r²SCAN (on a learned potential's structures, which DFT didn't relax again where its forces were small, with any size correction from that potential's own relaxations) predicts that C-type gadolinia has a migration barrier for O by vacancies in all three directions of 0.98 eV. r²SCAN+rVV10 gives Zr3Sc (P63/mmc, no. 194) (non-spin-polarized) a volume of 23.3 Å³ per atom. B3LYP gives Sn3Cu8AsS12 (P1, no. 1) an energy of formation of -0.37 eV per atom. the study of adsorption in HSE06 (starting from r²SCAN's structures) predicts that MgBa2O3(10-1) surface (C2/c, no. 15) has an adsorption energy of F by HSE06 of 0.084 eV. r2SCAN predicts that Al6Fe6Ca (Immm, no. 71) has a shear modulus of 80 GPa and a Young's modulus of 195 GPa. r²SCAN, with faces that a learned potential relaxed and DFT didn't gives Rh4Zn3Al (P4/mmm) a formation energy of a 5 nm particle, from slabs that a learned potential relaxed and DFT didn't of -0.404 eV per atom. r2SCAN gives Ga2Co5Mn (P4/mmm, no. 123) an energy of formation of -0.15 eV per atom. r2SCAN gives Y5Ge3C (P63/mcm, no. 193) a density of 5.52 g/cm³, an energy above competing phases of 34 meV/atom, a cohesive energy of 5.29 eV/atom and a states at Fermi level of 0.70 per eV per atom.